First-principles data

GaTi2Zr in Cmcm, No. 63, compare: mixture; RPBE against the same mixture; RPBE energy relative to the mixture of competing phases: 13 meV/atom
TaWSi4 in P6222, compare: mixture; RPBE against the same mixture; RPBE energy relative to the mixture of competing phases: 36 meV/atom
Hf2Ti5Al13 in Pmmm, compare: mixture; RPBE against the same mixture; RPBE energy relative to the mixture of competing phases: 16 meV/atom
Cd2Ni7B7 in Cmcm, No. 63, compare: mixture; RPBE against the same mixture; RPBE energy relative to the mixture of competing phases: 35 meV/atom
IrLaSb in Pnma, No. 62, compare: mixture; RPBE against the same mixture; RPBE energy relative to the mixture of competing phases: 26 meV/atom
InCdAgS3 in P1, No. 1, compare: mixture; RPBE against the same mixture; RPBE energy relative to the mixture of competing phases: 12 meV/atom
BeBaSi in P6_3/mmc, No. 194, compare: mixture; RPBE against the same mixture; RPBE energy relative to the mixture of competing phases: 127 meV/atom
Hf2Ni3Ge4 in Cmce, compare: mixture; RPBE against the same mixture; RPBE energy relative to the mixture of competing phases: 55 meV/atom
InBeF3 in Pnma, No. 62, compare: mixture; RPBE against the same mixture; RPBE energy relative to the mixture of competing phases: -73 meV/atom
Hf4NS in P63/mmc, compare: mixture; RPBE against the same mixture; RPBE energy relative to the mixture of competing phases: 25 meV/atom
InNi4Nd in F-43m, No. 216, compare: mixture; RPBE against the same mixture relaxed again; RPBE energy relative to the mixture of competing phases: 1 meV/atom
AlAu6V2C in P2/m, No. 10, compare: mixture; RPBE against the same mixture; RPBE energy relative to the mixture of competing phases: 6 meV/atom